Ca<sub>2</sub>FeCo<sub>3</sub>Si<sub>2</sub>P<sub>2</sub> (space group No. 5) (-2.4% biaxial strain in the (001) plane) was studied in optB88-vdW, where its cell volume per atom equals 14.1 Å³ per atom.